Simulation summary

Within HSE06, Ni2B in I4/mcm (at 3 GPa) is found to have a calculated electronic band gap of 0.00 eV. Measurements on Ni2B (I4/mcm) at ambient pressure find a band gap of 0 eV (metallic, no gap). Within r2SCAN, MgCaSi$_2$P$_4$ in I$\bar{4}$ is found to have an electron band mass of 0.40 mₑ. SrBa$_3$AsSe$_2$I in Pm was studied in B3LYP, where its calculated electronic band gap equals 1.60 eV. RhAgIr$_2$Ba$_2$B$_4$ in C222 was studied in r2SCAN (remark: without LO-TO splitting), where its maximum zone-center phonon frequency (no LO-TO splitting) equals 656 cm^-1. Within r2SCAN, Ga$_4$BP$_5$ in I$\bar{4}$m2 is found to have a lowest optical phonon frequency at Γ (imaginary shown as negative) of 85.92 cm^-1. ordered BaS$_{0.25}$Se$_{0.75}$ in Cmmm ((100) in-plane biaxial strain of +2.4%, no out-of-plane cell relaxation) was studied in r2SCAN, where its calculated smallest direct gap equals 2.447 eV. Within r²SCAN+rVV10, TiSeTe in P63mc is found to have a cell volume per atom of 25.4 Å^3/atom. Within PBEsol+DMFT, Ga$_6$NiCa in P4/mmm (using the CaAuGa$_6$ cell parameters) is found to have a largest screened d-shell local moment in the paramagnetic phase of 0.047 Bohr magnetons, a maximum equal-time d-shell moment of 0.975 Bohr magnetons and a quasiparticle mass enhancement factor m*/m$_b$ of 1.066. HfTi3N4Br4 in Pm was studied in HSE06+D3(BJ), where its ΔE$_f$ equals -1.68 eV/atom. Within PBEsol, hcp In is found to have a density of states within about 0.2 eV of the Fermi energy of 0.456 states/eV per atom, an average Fermi velocity of 14.05 10⁵ m/s, a G$_{VRH}$ of 3.09 GPa, an E$_{Hill}$ of 9.05 GPa, an elastic tensor component C$_{11}$ of 50.76 GPa and an elastic tensor component C$_{12}$ of 45.22 GPa. In the lab, In (A6, I4/mmm) shows a shear modulus of 3.68 GPa. In the lab, In (I4/mmm) shows a Young's modulus of 10.8 GPa (annealed). Within HSE06, LaSnSiSb in Pmmm (remark: doubtful) is found to have a density of states within about 0.4 eV of the Fermi energy of 0.512 states/eV per atom. SnB$_2$ZrS$_3$O$_3$ in P1 was studied in PBEsol, where its ΔE$_f$ equals -1.61 eV/atom. RbPS$_2$ in Cc was studied in r2SCAN, where its highest zone-center phonon frequency of the computed cell equals 576.1 cm^-1. ordered ThNBr$_{0.75}$Cl$_{0.25}$ in I4mm was studied in r2SCAN, where its ε$_s$ equals 21.6. Within r2SCAN, Hg$_4$Mg$_2$Te$_5$Se in Cm is found to have a cell volume per atom of 33.7 Å^3/atom. Within HSE03, L12 Rh$_3$Ti (+1.5% strain applied along the [111] axis) is found to have a lowest optical phonon frequency at Γ (imaginary shown as negative) of 159.0 cm^-1. Within PBEsol, PtIrScZn in F$\bar{4}$3m is found to have a calculated electronic band gap of 0.00 eV. TaAlPb$_2$O$_6$ in Fm$\bar{3}$m was studied in PBEsol, where its calculated electronic band gap equals 2.62 eV. VCu$_2$S$_4$ in P$\bar{4}$2m was studied in LDA, where its ΔE$_f$ equals -0.58 eV/atom. CsIF$_6$ in R$\bar{3}$ ((10$\bar{1}$0) biaxial strain, ε = +1%) was studied in G0W0+BSE, where its binding energy E$_b$ of the lowest-energy direct exciton equals 2.327 eV, its lowest bright exciton energy equals 5.104 eV and its refractive index at λ = 589 nm from the Bethe–Salpeter equation equals 1.580. Within HLE16, Al$_6$InP$_6$As in R3m is found to have a harmonic mean of the directional hole effective masses of 0.498 mₑ. Within PBEsol+D3(BJ), Ga$_3$Cu$_2$ in P$\bar{3}$m1 is found to have a ΔE$_f$ of -0.08 eV/atom. Within PBEsol, ordered Zn$_2$BiI$_{0.5}$Br$_{0.5}$ in I$\bar{4}$ is found to have a cell volume per atom of 30.4 Å^3/atom. Sc$_3$C$_2$ in R$\bar{3}$m was studied in HISS, where its calculated electronic band gap equals 0.00 eV.